Calculated properties

The (0001) surface of LiY2CI2 (P-3m1) was studied in r2SCAN, where its surface energy γ equals 0.3 J/m2.
Within r2SCAN+rVV10, the (110) surface of CsIn3Br4 (Pmmn) is found to have a surface energy γ of 0.2 J/m2.
CuScSe2 (P3m1) was studied in r2SCAN, where its ρ_calc equals 5.29 g/cm3, its energy relative to competing phases equals 12 meV atom⁻¹ and its cohesive energy of the solid equals 4.53 eV/atom. In the lab, CuScSe2 (trigonal, P-3) shows a density of 5.39 g/cm³ (X-ray).
Within r2SCAN+rVV10, the (10-11) surface of TlCl3 (R-3c) (remark: may be polar) is found to have a surface energy γ of 0.4 J/m2.
Within r2SCAN+rVV10, MgAl2Ge2Se6 (I-42m) is found to have an E_f of -0.8 eV/atom.
monoclinic GaAlO3 (C2/m) was studied in r2SCAN+rVV10, where its E_f equals -2.7 eV/atom.
SmVO4 (samarium vanadate) (I4_1/amd) was studied in r2SCAN, where its ρ_calc equals 5.22 g/cm3 and its energy relative to competing phases equals -237 meV atom⁻¹.
Within r2SCAN, Al3BO6 (Pnma) is found to have an E_f of -3.1 eV/atom.